Simulation summary

Calculations on Sc3In2Se4 (space group P-3m1) with r²SCAN+rVV10 yield a width of the hyperbolic range of photon energy of 0.00 eV, a chroma C* of 4, a lightness L* of 62, a redness a* of 1, a yellowness b* of -4 and a least plasma energy over polarisations of 1.39 eV.

Calculations on TlPbTe₂F₂ (space group No. 99) with r²SCAN+rVV10 yield a width of the hyperbolic range of photon energy of 2.28 eV, a chroma C* of 35, a lightness L* of 83, a redness a* of -6, a yellowness b* of 34 and a least plasma energy over polarisations of 0.07 eV.

With r²SCAN+rVV10, we obtain for B2 LuRh a width of the hyperbolic range of photon energy of 0.00 eV, a chroma C* of 29, a lightness L* of 77, a redness a* of -5, a yellowness b* of 29 and a least plasma energy over polarisations of 5.05 eV.

With DFT (r2SCAN), we obtain for Hf₅CN₄ (space group No. 166) a width of the hyperbolic range of photon energy of 0.00 eV, a chroma C* of 34, a lightness L* of 94, a redness a* of -7, a yellowness b* of 33 and a least plasma energy over polarisations of 6.90 eV.

With DFT (r2SCAN), we obtain for CaMg₃CdB (space group No. 164) a width of the hyperbolic range of photon energy of 0.00 eV, a chroma C* of 4, a lightness L* of 95, a redness a* of -1, a yellowness b* of 4 and a least plasma energy over polarisations of 2.21 eV.

Calculations on Y₂NiO₂ (space group No. 139) with DFT (r2SCAN) yield a width of the hyperbolic range of photon energy of 0.00 eV, a chroma C* of 10, a lightness L* of 68, a redness a* of 8, a yellowness b* of 4 and a share of sunlight that a flat surface absorbs of 59 %.

With r²SCAN+rVV10, we obtain for Na₃NiGaSi (space group No. 164) a width of the hyperbolic range of photon energy of 0.00 eV, a chroma C* of 22, a lightness L* of 82, a redness a* of 6, a yellowness b* of 21 and a least plasma energy over polarisations of 2.87 eV.

With r²SCAN+rVV10, we obtain for RbC₄H (space group No. 166) a width of the hyperbolic range of photon energy of 0.17 eV, a chroma C* of 1, a lightness L* of 42, a redness a* of 1, a yellowness b* of 0.00 and a share of sunlight that a flat surface absorbs of 85 %.

With DFT (r2SCAN), we obtain for LiMgPt₂Sb₂ (space group No. 122) a width of the hyperbolic range of photon energy of 0.00 eV, a chroma C* of 56, a lightness L* of 84, a redness a* of 2, a yellowness b* of 56 and a least plasma energy over polarisations of 6.22 eV.

Calculations on CaAu₂ (space group No. 191) with r²SCAN+rVV10 yield a width of the hyperbolic range of photon energy of 0.49 eV, a chroma C* of 15, a lightness L* of 80, a redness a* of -11, a yellowness b* of 10 and a least plasma energy over polarisations of 4.94 eV.

With DFT (r2SCAN), we obtain for L12 YPt₃ (space group No. 221) a width of the hyperbolic range of photon energy of 0.00 eV, a chroma C* of 9, a lightness L* of 81, a redness a* of -4, a yellowness b* of -8 and a least plasma energy over polarisations of 5.06 eV.

Calculations on CaMgTl2 (space group Fm-3m) with DFT (r2SCAN) yield a width of the hyperbolic range of photon energy of 0.00 eV, a chroma C* of 29, a lightness L* of 93, a redness a* of -6, a yellowness b* of 29 and a least plasma energy over polarisations of 5.40 eV.